Simulation summary

We ran SevenNet-0 (machine-learned potential) on Mn substituting for Mo (site 1 of 3) in WMo7 (space group R-3m) (1 in 28) and found that its substitutional energy is -0.07 eV.
We ran DFT-r2SCAN on Zn substituting for Pd in SrPdAg4 (space group P-6m2) (1 in 6) and found that its cell length a is 5.633 Å, its c-axis length is 4.558 Å, its mean dopant–neighbour distance over the 6 closest atoms is 2.769 Å and its lattice volume change on a per-atom basis is 0.258 %.
We ran DFT-HSE06 on a neutral vacant Sr site (Va_Sr) in monoclinic SrGeSe3 (space group C2/m, No. 12) (30 atoms/cell) (remark: doubtful: a hybrid seldom loses a moment, so this one has probably kept a false state from its start) and found that its computed largest energy gap near the Fermi level is 1.584 eV, its computed E_LUMO − E_HOMO is 0.342 eV, its net spin magnetisation per cell is 0.000 μ_B and its maximum local spin moment is 0.223 μ_B.
We ran DFT-PBEsol on an Ir atom occupying a Co lattice site (Ir_Co) (13-fold site) in tetragonal Ti3Co2 (space group P4/mmm, No. 123) (1/16 substitution) and found that its substitutional energy is -1.01 eV.
When a Pt atom occupying an Ag lattice site (Pt_Ag) in monoclinic AgP3O8 (space group C2/m, No. 12) (1/4 substitution) is calculated with DFT-PBEsol, the substitutional energy is 2.99 eV.
When the (100) face of tetragonal UOS (space group P4/nmm, No. 129) (d_slab = 5.6 Å) is calculated with DFT-r2SCAN (remark: doubtful: the cell isn't fully relaxed), the computed VBM–CBM gap is 0.20 eV.
We ran DFT-PBEsol on a Pd atom occupying a Cu lattice site (Pd_Cu) in chalcopyrite CuAlSe2 (1/16 substitution) (remark: doubtful: the moment doesn't fit the electron count, so bands are partly filled on this k-mesh) and found that its net spin magnetisation per cell is 0.773 μ_B and its maximum local spin moment is 0.291 μ_B.
We ran r2SCAN+D3(BJ)-ATM on the (11-20) surface of ZnAlPS (space group R3m) (5.7 Å film) and found that its E_vac − E_VBM is 5.86 eV.
When Zr2SeTe3 (space group Pm) is calculated with rVV10, the electronic DOS in a window of about ±0.4 eV centered on the Fermi energy is 0.289 states/eV per atom, the shear modulus (VRH average) is 18.70 GPa, the VRH-averaged elastic modulus E is 46.19 GPa and the Poisson's ratio ν_H in the Hill approximation is 0.235.
We ran r2SCAN+SOC on a Li atom occupying an Ag lattice site (Li_Ag) in tetragonal Sr2AgGa3Al4 (space group P-4m2, No. 115) (1/4 substitution) (remark: doubtful) and found that its electronic DOS in a window of about ±0.4 eV centered on the Fermi energy is 0.247 states/eV per atom.
We ran DFT-PBEsol on hexagonal Mn6Co6WGe5 (space group P-62m, No. 189) (middle dopant pair) and found that its electronic DOS in a window of about ±0.4 eV centered on the Fermi energy is 0.913 states/eV per atom, its spin polarisation near the Fermi level is -15.16 % and its maximum local spin moment is 2.564 μ_B.
When tetragonal ordered W0.1Mo0.9 (space group P4/mmm, No. 123) is calculated with HSE12, the computed VBM–CBM gap is 0.00 eV.
We ran optPBE-vdW on a P atom occupying a C lattice site (P_C) in hexagonal Hf4C2AsTe (space group P-6m2, No. 187) (1/8 substitution) and found that its electronic DOS in a window of about ±0.4 eV centered on the Fermi energy is 0.295 states/eV per atom.
We ran DFT-HSE06 on a P atom occupying a N lattice site (P_N) (site 4 of 5) in rhombohedral ordered Sc0.6Ga0.2Al0.2N (space group R3m, No. 160) (1/20 substitution) (remark: doubtful: it includes the strain energy of another functional's geometry) and found that its substitutional energy is 3.70 eV.
When a (11-20)-oriented slab of KZrTe2 (ca. 8 Å thick, in the ordered crystal's own setting, outermost K sites occupied by Cs) is calculated with vdW-DF-C09, the electronic DOS in a window of about ±0.2 eV centered on the Fermi energy is 0.580 states/eV per atom.
We ran r2SCAN+D3(BJ)-ATM on a neutral vacant Y site (Va_Y) in tetragonal La2YSn (space group P4/mmm, No. 123) (32 atoms/cell) and found that its electronic DOS in a window of about ±0.4 eV centered on the Fermi energy is 1.159 states/eV per atom.
When a S atom occupying an O lattice site (S_O) (6-fold site) in cubic Sr6ZrO8 (space group Fm-3m, No. 225) (doped with 12.5% sulfur) is calculated with DFT-HSE06, the cell length a is 10.44 Å, the mean dopant–neighbour distance over the 6 closest atoms is 2.726 Å and the lattice volume change on a per-atom basis is 8.855 %.
When the (100) face of tetragonal MnFe2Ni (space group I4/mmm, No. 139) (d_slab = 5.2 Å) is calculated with HISS, the electronic DOS in a window of about ±0.2 eV centered on the Fermi energy is 0.155 states/eV per atom, the spin polarisation near the Fermi level is 52.83 % and the maximum local spin moment is 4.214 μ_B.
When rhombohedral La2CoRhO6 (space group R-3, No. 148) is calculated with DFT-r2SCAN (remark: doubtful: the run may have ended in a false, metastable or unconverged electronic or spin state), the electronic DOS in a window of about ±0.2 eV centered on the Fermi energy is 0.520 states/eV per atom and the spin polarisation near the Fermi level is -96.27 %.
In the lab, SiC (hexagonal (listed as wurtzite), P63mc) shows a work function of 4.4 eV. When the (010) surface of SiC (space group Amm2) (6.3 Å film) is calculated with DFT-r2SCAN, the work function Φ is 4.51 eV.
We ran DFT-HSE06 on the (100) surface of ScNbPt2Sn2 (space group Pmn21) (8.8 Å film) (remark: doubtful: it includes the strain energy of another functional's geometry) and found that its E_surf is 1.85 J m⁻².
When orthorhombic ScOCl (space group Pmmn, No. 59) is calculated with r2SCAN+rVV10, the mean atomic volume is 18.4 A^3/atom.
We ran DFT-HSE06 on a neutral Mo-on-Ta antisite (next to 1 Mo, 3 Ta and 4 W) in Ta3W4Mo2 (space group P-3m1) (36-atom cell, from the pure elements) (remark: doubtful: it includes the strain energy of another functional's geometry) and found that its formation enthalpy is -0.12 eV.
When the (100) face of orthorhombic SrAgAl2Si (space group Imm2, No. 44) (d_slab = 8.4 Å) is calculated with r2SCAN+SOC, the E_surf is 1.03 J m⁻².
When a neutral vacant Si site (Va_Si) (site 2 of 7) in monoclinic ordered IrPt3Ge0.5Si3.5 (space group Pm, No. 6) (32-site supercell, all Δμ = 0 relative to the elemental phases) is calculated with PET-OMat-S (machine-learned potential), the formation enthalpy is 1.77 eV.
When the (110) face of cubic Ti2MoPd (space group Fm-3m, No. 225) (d_slab = 6.6 Å) is calculated with DFT-r2SCAN, the mean nearest-neighbour distance is 2.654 Å, the geometric slab thickness excluding atomic radii is 4.319 Å and the minimum atomic pair distance r_min is 2.643 Å.
We ran r2SCAN+D3(BJ) on a two-dimensional structure of rhombohedral WSTe (space group R3m, No. 160) (2-layer-thick film) (remark: doubtful) and found that its E_vac − E_VBM is 3.62 eV.
When the (100) surface of Ta5Pt (space group C2/m) (9.6 Å film) is calculated with DFT-PBEsol (remark: doubtful: the cells may differ in a second way, such as a distortion that only some of them made, so their differences needn't come from the stated change), the electronic DOS in a window of about ±0.2 eV centered on the Fermi energy is 1.194 states/eV per atom.
When a (001)-oriented slab of TiZnBi (t_film ≈ 14 Å, surface ∥ parent {001}_tet) is calculated with DFT-HSE06, the work function Φ is 4.11 eV.
When the (100) face of tetragonal Fe2MnGeN (space group I4/mcm, No. 140) (d_slab = 7.7 Å) is calculated with DFT-PBEsol (remark: not the ground state; doubtful), the magnetization M is 0.47 μB/atom.
We ran SCAN+rVV10 on a two-dimensional structure of monoclinic Mo2VS3Se3 (space group Cm, No. 8) (1-layer) (remark: doubtful) and found that its work function Φ is 5.61 eV.
When the (100) face of tetragonal Zr2AuGe2 (space group P4/mbm, No. 127) (d_slab = 13.6 Å) is calculated with DFT-r2SCAN, the mean nearest-neighbour distance is 2.622 Å, the geometric slab thickness excluding atomic radii is 12.28 Å and the minimum atomic pair distance r_min is 2.468 Å.